Calculated properties

Task: estimate the DFT (PBEsol) result for tetragonal CaRuSi₂ (P4/mmm) (remark: without LO-TO splitting).
Answer: maximum zone-center phonon frequency (no LO-TO splitting) 388 1/cm